Calculations on tetragonal Li3NpO4 (I4/mmm, #139) with r2SCAN yield a NN Np–O separation of 1.97 Å and a NN Li–O separation of 2.07 Å.
With r2SCAN, we obtain for PrPdGa (Pnma) a NN Pd–Ga separation of 2.66 Å and a NN Pr–Pd separation of 2.97 Å.